Computed values

Crystal & Space group & System & Method & Result \\
\hline
monoclinic Lu$_{6}$Se$_{5}$ & C2/m, monoclinic & (001)-plane biaxial strain: -1.6% & PET-OMat-S (machine-learned potential) & strain energy E$_{s}$ 3.704 meV/atom; half-trace of the in-plane stress tensor (compression negative) -1.573 GPa \\
Mg3SSeTe & Imm2 & - & MACE-MPA-0 (machine-learned potential) & lowest ω$_{opt}$(Γ) (< 0 if imaginary) 57.56 1/cm \\
Cu3AsTe4 & I-42m & +4.5% shear strain between [110] and [001] & r2SCAN meta-GGA & computed energy band gap 0.00 eV \\
orthorhombic Pb$_{2}$SiO$_{4}$ & Pnma, orthorhombic & P = 7.5 GPa & HSE06 hybrid DFT & computed energy band gap 4.11 eV \\